DFT results

We ran PBEsol ΔSCF on r2SCAN+rVV10 geometries on a Cl atom (in Cl2HSi; bonded to Si; one of 2 alike) of reacted SiHCl3 (split into Cl2HSi (on O) and Cl (on Al)) on amorphous Al2O3 with 7.2 F per nm² (coverage 0.90 per nm²) (remark: its lab check passed, but had no case like this; one small patch, and a learned potential made the glass; the surface is metastable, as it has a lower form; other products may be lower) and found that its Cl 2p3/2 core-level binding energy (CLBE, from the surface's pre-adsorption vacuum level, aligned to one measured peak) is 206.08 eV.

When a Cl atom (in Cl4Ta; bonded to Ta, and to Hf of the surface) of the adsorbed product of the step O-H* + TaCl5 → O-TaCl4* + HCl on OH-terminated amorphous HfO2 (6.7 OH nm⁻²) (coverage 0.84 per nm²) is calculated with PBEsol ΔSCF on r2SCAN+rVV10 geometries (remark: its lab check passed, but had no case like this; one small patch, and a learned potential made the glass; the product may have lower forms), the Cl 2p3/2 core-level binding energy (CLBE, from the surface's pre-adsorption vacuum level, aligned to one measured peak) is 203.33 eV.

When a Cl atom (bonded to 3 Rh of the surface; one of 2 alike) of the adsorbed product of the step TiCl3* → TiCl2* + Cl* (earlier: TiCl4 dissociates at its bond to Cl) on uncovered (111) face of rhodium (coverage 1.01 per nm²) is calculated with RPBE ΔSCF on r2SCAN+rVV10 geometries (remark: its lab check passed, but had no case like this; the product may have lower forms), the Cl 2p3/2 BE (vs. EF, one-point calibration to experiment) is 198.65 eV.

We ran HSE06 ΔSCF on r2SCAN+rVV10 geometries on a Cl atom (bonded to Cl, and to Si of the surface) of intact adsorbed Cl2 on β-Si3N4 (0001) surface without adsorbates (coverage 0.67 per nm²) (remark: its lab check passed, but had no case like this; the surface is metastable, as it has a lower form; at best metastable, as a reacted form is lower; less sure, as electrons probably drifted into a level that the hole pulls down) and found that its Cl 2p3/2 core-level binding energy (CLBE, from the surface's pre-adsorption vacuum level, aligned to one measured peak) is 206.84 eV.

When a Cl atom (bonded to Si of the surface) of reacted ZrCl4 (split into Cl3FZr (with F from the slab, on F) and Cl (on Si)) on fluorine-terminated silicon (111) with one fluorine atom on each outermost silicon atom (coverage 0.87 per nm²) is calculated with r2SCAN ΔSCF on r2SCAN+rVV10 geometries (remark: its lab check passed, but had no case like this; an idealized termination; other products may be lower), the Cl 2p3/2 core-level binding energy (CLBE, from the surface's pre-adsorption vacuum level, aligned to one measured peak) is 205.41 eV.

We ran PBEsol ΔSCF on r2SCAN+rVV10 geometries on a Cl atom (in BCl2; bonded to B) of the adsorbed product of the step BCl3 → BCl2* + Cl* on uncovered (110) face of tantalum (coverage 0.81 per nm²) (remark: its lab check passed, but had no case like this; the product may have lower forms) and found that its Cl 2p3/2 BE (vs. EF, one-point calibration to experiment) is 199.11 eV.

When a Cl atom (in AlCl2; bonded to Al; accepting an H bond from O; one of 2 alike) of the adsorbed product of the step O-H* + AlCl3 → O-AlCl2* + HCl on anatase TiO2(001) hydroxylated to 4.7 terminal OH groups/nm² (coverage 0.78 per nm²) is calculated with r2SCAN ΔSCF on r2SCAN+rVV10 geometries (remark: its lab check passed, but had no case like this; the real surface's full reconstruction is left out; the product may have lower forms), the Cl 2p3/2 core-level binding energy (CLBE, from the surface's pre-adsorption vacuum level, aligned to one measured peak) is 204.43 eV.

We ran r2SCAN ΔSCF on r2SCAN+rVV10 geometries on a Cl atom (bonded to Hf, and to Zr of the surface; accepting an H bond from O; one of 2 alike) of intact adsorbed HfCp2Cl2 on hydroxylated monoclinic ZrO2(-111) surface (4.5 bridging OH/nm²) (coverage 0.75 per nm²) (remark: its lab check passed, but had no case like this; partly dissociated, with a bond stretched by over 18%; at best metastable, as a reacted form is lower; a bond of the surface opens) and found that its Cl 2p3/2 core-level binding energy (CLBE, from the surface's pre-adsorption vacuum level, aligned to one measured peak) is 203.45 eV.

We ran HSE06 ΔSCF on r2SCAN+rVV10 geometries on a Cl atom (bonded to B; one of 2 alike) of intact adsorbed BCl3 on bare Ge(100) p(2×2) surface with tilted dimers (coverage 0.78 per nm²) (remark: its lab check passed, but had no case like this; partly dissociated, with a bond stretched by over 18%; at best metastable, as a reacted form is lower) and found that its Cl 2p3/2 core-level binding energy (CLBE, from the surface's pre-adsorption vacuum level, aligned to one measured peak) is 203.85 eV.

When a Cl atom (bonded to Ti of the surface) of reacted SiMeCl3 (split into CH3Cl2Si (on Si and Ti) and Cl (on Ti)) on bare (001) surface of C54-TiSi2 (coverage 0.64 per nm²) is calculated with RPBE ΔSCF on r2SCAN+rVV10 geometries (remark: its lab check passed, but had no case like this; the thin slab distorts; the surface is metastable, as it has a lower form; other products may be lower), the Cl 2p3/2 BE (vs. EF, one-point calibration to experiment) is 198.18 eV.

We ran RPBE ΔSCF on r2SCAN+rVV10 geometries on a Cl atom (bonded to Ta, and to 2 W of the surface; one of 2 alike) of intact adsorbed TaCl5 on bare W(110) (coverage 0.88 per nm²) (remark: its lab check passed, but had no case like this; partly dissociated, with a bond stretched by over 18%; at best metastable, as a reacted form is lower) and found that its Cl 2p3/2 BE (vs. EF, one-point calibration to experiment) is 199.19 eV.

When a Cl atom (bonded to Mo, and to Si and Co of the surface; one of 2 alike) of intact adsorbed MoCl5 on clean CoSi2(111) with the surface stacking sequence Si/Co/Si (coverage 0.91 per nm²) is calculated with PBEsol ΔSCF on r2SCAN+rVV10 geometries (remark: its lab check passed, but had no case like this; at best metastable, as a reacted form is lower), the Cl 2p3/2 BE (vs. EF, one-point calibration to experiment) is 198.87 eV.

We ran HSE06 ΔSCF on r2SCAN+rVV10 geometries on a Cl atom (in Cl3HMoO2; bonded to Mo) of the adsorbed product of the step O-MoCl4* + H2O2 → O-MoCl3(OOH)* + HCl (earlier: MoCl5 binds at O-H and loses Cl as HCl) on α-cristobalite SiO2 (101) with silanol number αOH = 4.9 nm⁻² (single silanols) (coverage 0.61 per nm²) (remark: its lab check passed, but had no case like this; the product may have lower forms) and found that its Cl 2p3/2 core-level binding energy (CLBE, from the surface's pre-adsorption vacuum level, aligned to one measured peak) is 205.01 eV.

When a Cl atom (bonded to 4 Cu of the surface) of reacted Si2Cl6 (split into Cl5Si2 (on Cu) and Cl (on Cu)) on uncovered (100) face of copper (coverage 0.99 per nm²) is calculated with RPBE ΔSCF on r2SCAN+rVV10 geometries (remark: its lab check passed, but had no case like this; other products may be lower), the Cl 2p3/2 BE (vs. EF, one-point calibration to experiment) is 198.71 eV.